Computed values

Cd₈Zn₂SeS₇Te₂ (C2)
functional: Stillinger-Weber (force field)
Hill shear modulus: 31.96 GPa
E_VRH: 81.60 GPa
maximum zone-centre vibrational frequency of the computational cell: 418.6 cm⁻¹
energy of mixing ΔE_mix (reference states: Cd₄ZnS₄Te and Cd₄ZnSe₄Te, both in space group Imm2): 4.443 meV/atom
Poisson's ratio from the Hill-averaged bulk and shear moduli: 0.277
longitudinal sound speed in the polycrystalline material: 4.488 km/s

Sr₄RuGaO₈ (Cmmm)
functional: GGA-PBEsol
remark: not the ground state
Hill shear modulus: 68.65 GPa
E_VRH: 174.8 GPa
largest atomic spin magnetic moment: 1.577 μ_B
Poisson's ratio from the Hill-averaged bulk and shear moduli: 0.273

Lu2Ge2O7 (C2/m)
functional: MACE-MPA-0+D3(BJ) (machine-learned potential)
Hill shear modulus: 53.31 GPa
E_VRH: 142.6 GPa
Poisson's ratio from the Hill-averaged bulk and shear moduli: 0.338
longitudinal sound speed in the polycrystalline material: 5.659 km/s
shear sound speed (polycrystalline): 2.802 km/s
θ_D from the mean sound velocity: 393.2 K

Zr₂Ti₂BiSb (I4mm)
functional: PET-MAD-S 1.6 (machine-learned potential)
Hill shear modulus: 33.57 GPa
E_VRH: 90.59 GPa
elastic stiffness coefficient c11: 123.2 GPa
elastic stiffness coefficient c12: 83.95 GPa
elastic stiffness coefficient c13: 81.36 GPa
elastic stiffness coefficient c33: 170.2 GPa

Sr₄Zn₄Bi₃AsF₄ (I4mm)
functional: GGA-PBEsol
Hill shear modulus: 9.48 GPa
E_VRH: 26.69 GPa
maximum zone-centre vibrational frequency of the computational cell: 285.1 cm⁻¹
energy of mixing ΔE_mix (reference states: SrZnBiF and SrZnAsF, both in space group P4/nmm): 11.38 meV/atom
Poisson's ratio from the Hill-averaged bulk and shear moduli: 0.407

BaAlSnH (P3m1)
functional: PET-OMat-S (machine-learned potential)
Hill shear modulus: 30.41 GPa
E_VRH: 72.25 GPa
elastic stiffness coefficient c11: 99.05 GPa
elastic stiffness coefficient c12: 22.41 GPa
elastic stiffness coefficient c13: 19.62 GPa
elastic stiffness coefficient c33: 47.40 GPa

TiNb₂Ge₆ (C222)
functional: MACE-MPA-0 (machine-learned potential)
Hill shear modulus: 104.2 GPa
E_VRH: 258.4 GPa
Poisson's ratio from the Hill-averaged bulk and shear moduli: 0.240
longitudinal sound speed in the polycrystalline material: 6.332 km/s
shear sound speed (polycrystalline): 3.703 km/s
θ_D from the mean sound velocity: 482.6 K

CaSb₂F₁₂ (C2)
functional: rVV10
Hill shear modulus: 8.88 GPa
E_VRH: 22.71 GPa
Poisson's ratio from the Hill-averaged bulk and shear moduli: 0.279

Sr₄CaBi₂O₂ (P4/mmm)
functional: SevenNet-0 (machine-learned potential)
Hill shear modulus: 16.95 GPa
E_VRH: 44.39 GPa
elastic stiffness coefficient c11: 59.10 GPa
elastic stiffness coefficient c12: 42.04 GPa
elastic stiffness coefficient c13: 23.68 GPa
elastic stiffness coefficient c33: 55.81 GPa

MgLi₂SiSe₃S (Cm)
functional: GGA-PBEsol
Hill shear modulus: 15.43 GPa
E_VRH: 40.98 GPa
maximum zone-centre vibrational frequency of the computational cell: 486.5 cm⁻¹
energy of mixing ΔE_mix (reference states: MgLi₂SiS₄ and MgLi₂SiSe₄, both in space group I-42m): 2.364 meV/atom
Poisson's ratio from the Hill-averaged bulk and shear moduli: 0.328
longitudinal sound speed in the polycrystalline material: 4.386 km/s

Pt₃CuAl₆ (P3m1)
functional: PET-OMAD-S (machine-learned potential)
Hill shear modulus: 70.14 GPa
E_VRH: 179.5 GPa
elastic stiffness coefficient c11: 222.8 GPa
elastic stiffness coefficient c12: 95.33 GPa
elastic stiffness coefficient c13: 76.61 GPa
elastic stiffness coefficient c33: 279.7 GPa

NiGeO₃ (R-3)
functional: PET-OMat-S (machine-learned potential)
Hill shear modulus: 94.29 GPa
E_VRH: 241.3 GPa
elastic stiffness coefficient c11: 343.9 GPa
elastic stiffness coefficient c12: 135.9 GPa
elastic stiffness coefficient c13: 101.3 GPa
elastic stiffness coefficient c33: 288.9 GPa

CoPt₈ (I4/mmm)
functional: PET-OMat-S (machine-learned potential)
Hill shear modulus: 65.62 GPa
E_VRH: 179.4 GPa
elastic stiffness coefficient c11: 325.4 GPa
elastic stiffness coefficient c12: 154.6 GPa
elastic stiffness coefficient c13: 197.6 GPa
elastic stiffness coefficient c33: 280.1 GPa

Sr₂HfTe₄ (Pbam)
functional: PET-OMAD-S (machine-learned potential)
Hill shear modulus: 17.64 GPa
E_VRH: 45.42 GPa
Poisson's ratio from the Hill-averaged bulk and shear moduli: 0.288
longitudinal sound speed in the polycrystalline material: 3.119 km/s
shear sound speed (polycrystalline): 1.703 km/s
θ_D from the mean sound velocity: 175.0 K

ZrTiPt₁₀ (C2/m)
functional: EAM (force field)
Hill shear modulus: 33.68 GPa
E_VRH: 95.76 GPa
maximum zone-centre vibrational frequency of the computational cell: 229.9 cm⁻¹
energy of mixing ΔE_mix (reference states: TiPt₅ and ZrPt₅, both in space group Cmmm): -1.318 meV/atom
Poisson's ratio from the Hill-averaged bulk and shear moduli: 0.422
longitudinal sound speed in the polycrystalline material: 3.698 km/s

Y₇In₂Se₃ (C2/m)
functional: SevenNet-l3i5 (machine-learned potential)
Hill shear modulus: 21.44 GPa
E_VRH: 56.72 GPa
maximum zone-centre vibrational frequency of the computational cell: 190.2 cm⁻¹
Poisson's ratio from the Hill-averaged bulk and shear moduli: 0.323
longitudinal sound speed in the polycrystalline material: 3.852 km/s
shear sound speed (polycrystalline): 1.970 km/s

Mn₃FeCoPd₂Ni (C2/m)
functional: MACE-MPA-0 (machine-learned potential)
Hill shear modulus: 44.42 GPa
E_VRH: 122.3 GPa
maximum zone-centre vibrational frequency of the computational cell: 278.7 cm⁻¹
Poisson's ratio from the Hill-averaged bulk and shear moduli: 0.377
longitudinal sound speed in the polycrystalline material: 5.181 km/s
shear sound speed (polycrystalline): 2.305 km/s

RaPbTeO₆ (P312)
functional: GGA-PBEsol
Hill shear modulus: 31.92 GPa
E_VRH: 84.39 GPa
elastic stiffness coefficient c11: 159.1 GPa
elastic stiffness coefficient c12: 87.58 GPa
elastic stiffness coefficient c13: 45.10 GPa

V₂RuSi₂ (P4/mbm)
functional: PET-OMat-S (machine-learned potential)
Hill shear modulus: 84.85 GPa
E_VRH: 220.6 GPa
elastic stiffness coefficient c11: 339.2 GPa
elastic stiffness coefficient c12: 134.8 GPa
elastic stiffness coefficient c13: 164.6 GPa
elastic stiffness coefficient c33: 170.3 GPa

La₂Pd₂Pt₄Ga (C2)
functional: MACE-MPA-0 (machine-learned potential)
Hill shear modulus: 40.60 GPa
E_VRH: 109.8 GPa
maximum zone-centre vibrational frequency of the computational cell: 243.0 cm⁻¹
energy of mixing ΔE_mix (reference states: La₂Pt₆Ga and La₂Pd₆Ga, both in space group C2/m): -10.72 meV/atom
Poisson's ratio from the Hill-averaged bulk and shear moduli: 0.352
longitudinal sound speed in the polycrystalline material: 3.757 km/s

AgBC4PN3 (R3m)
functional: HSE
Hill shear modulus: 4.60 GPa
E_VRH: 13.15 GPa
Poisson's ratio from the Hill-averaged bulk and shear moduli: 0.428
longitudinal sound speed in the polycrystalline material: 4.388 km/s
shear sound speed (polycrystalline): 1.553 km/s
θ_D from the mean sound velocity: 190.9 K

GaSi₂P (I-42d)
functional: HSE
Hill shear modulus: 61.87 GPa
E_VRH: 150.3 GPa
elastic stiffness coefficient c11: 150.7 GPa
elastic stiffness coefficient c12: 58.28 GPa
elastic stiffness coefficient c13: 56.84 GPa
elastic stiffness coefficient c33: 145.5 GPa

PdPt3Te7Se (P1)
functional: MACE-MPA-0 (machine-learned potential)
Hill shear modulus: 25.14 GPa
E_VRH: 67.45 GPa
maximum zone-centre vibrational frequency of the computational cell: 141.1 cm⁻¹
energy of mixing ΔE_mix (reference states: PdPt₃Se₈ and PdPt₃Te₈, both in space group R-3): -0.688 meV/atom
Poisson's ratio from the Hill-averaged bulk and shear moduli: 0.342
longitudinal sound speed in the polycrystalline material: 3.332 km/s

YHfNi₂Al₄ (Amm2)
functional: PET-OMat-S (machine-learned potential)
Hill shear modulus: 62.18 GPa
E_VRH: 156.8 GPa
Poisson's ratio from the Hill-averaged bulk and shear moduli: 0.260
longitudinal sound speed in the polycrystalline material: 5.574 km/s
shear sound speed (polycrystalline): 3.172 km/s
θ_D from the mean sound velocity: 411.9 K